Within HSE06 on r2SCAN geometries, an O atom (bonded to 2 In and 1 Ga; 2.66 Å from the defect) at an O vacancy holding one H (charge -1; as H on metal; the missing O was bonded to 1 In and 2 Ga; nearest metals Ga at 1.6 Å, In at 1.6 Å, Ga at 2.2 Å, In at 3.1 Å and Ga at 3.6 Å) in InGaZnO4 (amorphous, quench rate = 3 K/ps) (remark: such values missed their lab check; a learned potential made the glass; metals trap two of the electrons, and in HSE06 such forms are almost never as stable as charge +1) is found to have a C_Q(¹⁷O) of 4.12 MHz.